Computed values

Within transition-state theory on r2SCAN+rVV10, the reaction CH3* + H* → CH4(g) (recombinative desorption) at facing atoms of two dimer rows (Ge-CH3 and Ge-H) on otherwise adsorbate-free Ge(001)-(2×1) (2.56 nm² supercell) (remark: this method missed its lab check on barriers) is found to have a base-10 logarithm of the barrier-crossing rate constant in s⁻¹ at 300 °C of -4.0, a base-10 logarithm of the barrier-crossing rate constant in s⁻¹ at 400 °C of -1.5 and a base-10 logarithm of the barrier-crossing rate constant in s⁻¹ at 500 °C of 0.4. The reaction O-Hf(NEtMe)3* + H2O → O-Hf(NEtMe)2(OH)* + HNEtMe (co-reactant's ligand exchange; following O-H* + Hf(NEtMe)4 → O-Hf(NEtMe)3* + HNEtMe; the grafted Hf is bonded to two O of the surface) on amorphous InGaZnO<sub>4</sub> with a surface OH concentration of 6.9 per nm² (1.16 nm² supercell) was studied in transition-state theory on RPBE//r2SCAN+rVV10 (remark: r2SCAN+rVV10 missed its lab check on barriers; one patch of a glass that a learned potential made; the reference surface relaxed to a lower form), where its log10 of the surface reaction rate constant in s⁻¹, starting from the adsorbed state, at 400 °C equals 9.0. Within transition-state theory on RPBE//r2SCAN+rVV10, the reaction O-H* + SnCl2 → O-SnCl* + HCl (first ligand exchange) on hydroxylated rutile-phase SnO<sub>2</sub>(110) bearing 4.7 terminal and 4.7 bridging OH groups per nm² (1.29 nm² supercell) (remark: r2SCAN+rVV10 missed its lab check on barriers; a lower path may exist; other bonds change too; sensitive to the slab's thickness) is found to have a log10 of the surface reaction rate constant in s⁻¹, starting from the adsorbed state, at 100 °C of 1.2, a log10 of the surface reaction rate constant in s⁻¹, starting from the adsorbed state, at 200 °C of 3.7, a log10 of the surface reaction rate constant in s⁻¹, starting from the adsorbed state, at 300 °C of 5.3 and a log10 of the surface reaction rate constant in s⁻¹, starting from the adsorbed state, at 400 °C of 6.4. The etch step (*O)3SiCl + HF(g) + H2O(g) → (*O)3SiF + HCl(g) + H2O(g) (HF replacing Cl, with H2O as the proton's relay) on SiO<sub>2</sub>(101) surface in the α-cristobalite phase with a silanol number of 4.9 OH/nm² (single silanols) (cell area 1.63 nm²) was studied in transition-state theory on HSE06-D3(BJ)//r2SCAN+rVV10 (remark: r2SCAN+rVV10 missed its lab check on barriers), where its log10 k (k in s⁻¹, reaction from the adsorbed state, 25 °C) equals -8.6 and its log10 k (k in s⁻¹, reaction from the adsorbed state, 600 °C) equals 5.0. The reaction SiH2Cl* → SiHCl* + H* (decomposition of an adsorbed fragment; the group's H moves to a surface Si atom that is three or more bonds from its site, and its Si atom bonds to a surface C atom that is two bonds from its site) at the two atoms of one dimer (Si-SiH2Cl and Si-Cl) on otherwise clean Si(001)-2×1, with one C atom in the nearest like top site that isn't bonded to the site (2.36 nm² cell) was studied in transition-state theory on rev-vdW-DF2//r2SCAN+rVV10 (remark: r2SCAN+rVV10 missed its lab check on barriers; a lower path may exist; the reference surface relaxed to a lower form), where its base-10 logarithm of the barrier-crossing rate constant in s⁻¹ at 400 °C equals 2.3. Within transition-state theory on rev-vdW-DF2//r2SCAN+rVV10, the reaction O-GaMe2* + H2O2 → O-GaMe(OMe)* + H2O (oxidant's insertion; following O-H* + GaMe3 → O-GaMe2* + CH4; the grafted Ga is bonded to one O and one OH of the surface) on hydroxylated β-Ga<sub>2</sub>O<sub>3</sub>(010) with 5.8 terminal and 5.8 bridging OH/nm² (1.37 nm² supercell) (remark: not checked against measurements) is found to have a log10 of the surface reaction rate constant in s⁻¹, starting from the adsorbed state, at 300 °C of 5.8 and a log10 of the surface reaction rate constant in s⁻¹, starting from the adsorbed state, at 400 °C of 6.9. Within transition-state theory on RPBE//r2SCAN+rVV10, the etch step (*Si)2GeCl2 → the surface without it + GeCl2(g) (GeCl2 leaving; once the site has reacted with 1 HCl) on Cl-terminated Si<sub>0.5</sub>Ge<sub>0.5</sub>(100)-(2×1) with one Cl per dimer atom (at the Ge that starts bonded to Cl at 2.17, Cl at 2.19, Si at 2.41 and Si at 2.43 Å, whose 2.43 Å bond breaks, whose 2.41 Å bond breaks, 1.22 nm² cell) (remark: r2SCAN+rVV10 missed its lab check on barriers; includes the strain of a crowded layer; one random arrangement of the alloy) is found to have a log₁₀[k(25 °C)/s⁻¹] for the barrier-crossing step of -7.3, a log₁₀[k(250 °C)/s⁻¹] for the barrier-crossing step of 1.7 and a log₁₀[k(600 °C)/s⁻¹] for the barrier-crossing step of 6.5. Within transition-state theory on HSE06-D3(BJ)//r2SCAN+rVV10, the reaction SiCl4 → SiCl3* + Cl* (dissociative adsorption) on bare α-Al2O3(0001) (cell area 1.37 nm²) (remark: r2SCAN+rVV10 missed its lab check on barriers) is found to have a base-10 logarithm of the forward reaction rate constant (s⁻¹) from the adsorbed complex at 300 °C of 5.5 and a base-10 logarithm of the forward reaction rate constant (s⁻¹) from the adsorbed complex at 400 °C of 6.5.